Calculated properties

formula & space group & case & functional & remark & result & measured \\
\hline
Ba2MnO3 & C2/c & neutral Mn vacancy, 24-atom cell & HSE06 & not the ground state & calculated maximum gap around the Fermi energy 1.649 eV; calculated highest occupied to lowest unoccupied eigenvalue gap 1.649 eV; net spin magnetic moment per cell 13 μB; highest spin magnetic moment among all atomic sites 3.799 μB & - \\
CoNiB2 & Amm2 & (010) surface, 5.8 Å film & PET-OMat-S (machine-learned potential) & - & E_surf 2.73 J m⁻² & - \\
EuB6(110) surface & Pm-3m & d_slab = 8.8 Å & r2SCAN+rVV10 & - & total magnetic moment per atom 0.95 Bohr magnetons per atom & - \\
NbW3S5Se3 & Cm & neutral Se on the S site (SeS) (site 2 of 5), supercell of 24 atoms & PBE+D3(BJ) & doubtful & D(E) averaged from about 0.4 eV below to about 0.4 eV above EF 0.251 states/eV per atom & - \\
AgCuAl2 & R3m & - & GGA-PBE & - & unit-cell edge length a 2.886 Å; c lattice constant 25.94 Å & - \\
VB2 & - & film with its surfaces parallel to the (11-20) planes, approximately 8 Å thick, with Ta on the outermost V sites & LDA & - & D(E) averaged from about 0.2 eV below to about 0.2 eV above EF 0.257 states/eV per atom & - \\
ZrTiO4 & I-4m2 & (100) surface, 5.8 Å film & LDA+U & - & EA 3.96 eV & - \\
InN(110) surface & F-43m & d_slab = 5.3 Å & GGA-PBE & - & ionization potential (IP) 5.15 eV & - \\
Cu4SbAs & P4mm & Ge-on-As substitution (GeAs), 1/4 substitution & GGA-PBE & - & unit-cell edge length a 3.932 Å; c lattice constant 6.051 Å; avg. dopant–NN distance (9 neighbors) 2.673 Å; ΔV_atom/V_atom -0.240 % & - \\
3R-MoS2 & R3m & sheet, 1 layer & PET-OMAD-S+D3(BJ) (machine-learned potential) & - & heat of formation -0.94 eV per atom & - \\
Hf2CoPt3Si4 & Cm & - & GGA-PBEsol & - & D(E) averaged from about 0.4 eV below to about 0.4 eV above EF 0.517 states/eV per atom & - \\
LaNiGa2(100) surface & Cmmm & d_slab = 8.5 Å & GGA-PBE & - & WF 3.69 eV & - \\
W3MoSi8(010) surface & Cmmm & d_slab = 11.8 Å & GGA-PBE & - & E_surf 2.45 J m⁻² & - \\
B20 PtGa(001) surface & - & d_slab = 5.0 Å & MACE-MPA-0 (machine-learned potential) & - & E_surf 0.85 J m⁻² & - \\
Bi2Sb2SeTe5 & Pm & - & rev-vdW-DF2 & - & calculated minimum direct band gap 0.218 eV & - \\
HfTi3O8 & Cm & Nb substituting for Ti (site 1 of 3), 16.7% Nb & GGA-PBE & doubtful & net spin magnetic moment per cell 0.323 μB; highest spin magnetic moment among all atomic sites 0.045 μB & - \\
HfSi5N8 & Pm & Ce substituting for Si (site 5 of 5), 1 in 15 & PET-OMat-S (machine-learned potential) & - & energy of substitution 1.47 eV & - \\
rutile SnO2(001) surface & - & d_slab = 8.0 Å & revPBE+D3(BJ) & - & calculated Eg 0.33 eV & bulk SnO2 (tetragonal, P42/mnm): band gap 3.54 eV (300 K) \\
HfZrO4 & Pmmn & - & HSE06@PBE & - & calculated minimum direct band gap 6.256 eV & - \\
eta-AuSn4 & Ccce & - & r²SCAN & - & D(E) averaged from about 0.2 eV below to about 0.2 eV above EF 0.401 states/eV per atom & - \\
AuCu2AsS4 & P-42m & Zn-on-Au substitution (ZnAu), 1/4 substitution & GGA-PBE & - & energy of substitution -1.83 eV & - \\
GaSb(100) surface & I-4m2 & d_slab = 8.2 Å & GGA-PBEsol & - & calculated Eg 0.00 eV & bulk GaSb (zincblende, F-43m): band gap 0.73 eV (300 K) \\
C(110) surface & Fd-3m & 5.0 Å layer with hydrogen surface passivation & GGA-PBEsol & - & γ (relative to bulk and molecular H2) -0.791 J m⁻² & - \\
Fe2Ni & I4/mmm & Mo-on-Fe substitution (MoFe), -2% (001) epitaxial strain, dopant fraction 1/18 & GGA-PBE & doubtful & energy of substitution 0.20 eV & - \\